Calculated properties

r2SCAN+rVV10 gives the band of the antisymmetric deformation of CH3 bonded to C (4 modes per cell) at the reacting site after the step O-HfCl3* + iPrOH → O-HfCl2(OiPr)* + HCl (earlier: HfCl4 binds at O-H and loses Cl as HCl) on α-cristobalite SiO2(101) slab bearing 4.9 single silanols (≡Si-OH) per square nanometer of surface (in-plane cell area of 1.6 nm²) (remark: not checked against measurements; the product may have lower forms) an infrared intensity (per cell, field normal to the surface) of 7.5 km/mol.
DFT-PBEsol predicts that the band of the skeletal bend at N bonded to two C, Ru and Ta (mixed with the skeletal bend at Ta bonded to four N and three Ru; the lower in wavenumber of 2 such; 3 modes per cell) at the reacting site after the step Ta(NMe2)5 → Ta(NMe2)4* + NMe2* on clean (0001) surface of ruthenium (in-plane cell area of 1.0 nm²) (remark: not checked against measurements; another conformer than in r2SCAN+rVV10; the product may have lower forms) has an infrared intensity (per cell, field normal to the surface) of 3.1 km/mol.
r2SCAN+rVV10 predicts that the band of the C-H stretch of CH bonded to three Si (one mode per cell) at the reacting site before the step Cl* + H* → HCl(g) (at the two atoms of one dimer (Si-Cl and C-H)) on otherwise clean Si(001)-2×1 (2.4 nm² cell) (remark: not checked against measurements) has an infrared intensity (per cell, field normal to the surface) of 0.1 km/mol.
r2SCAN+rVV10 predicts that the band of the rock of CH3 bonded to Si (the 3rd highest in wavenumber of 4 such; one mode per cell) at the reacting site after the step N-H* + SiMe3(NMe2) → N-SiMe3* + HNMe2 on amorphous Si3N4 with 4.3 NH2/nm² and 4.3 NH/nm² (in-plane cell area of 1.2 nm²) (remark: not checked against measurements; one small patch, and a learned potential made the glass; the product may have lower forms) has an infrared intensity (per cell, field normal to the surface) of 0.4 km/mol.
r2SCAN+rVV10 gives the band of the bend of OH bonded to two Hf (the highest in wavenumber of 4 such; one mode per cell) at the reacting site after the step O-H* + O-Hf(OH)3* → (O)2Hf(OH)2* + H2O (earlier: HfCl4 binds at O-H and loses Cl as HCl, then H2O replaces the grafted group's Cl with OH, releasing HCl (three times)) on hydroxylated m-HfO2(-111) with 2.3 terminal and 2.3 bridging OH groups per nm² (in-plane cell area of 1.3 nm²) (remark: not checked against measurements; the product may have lower forms) an infrared intensity (per cell, field normal to the surface) of 1.3 km/mol.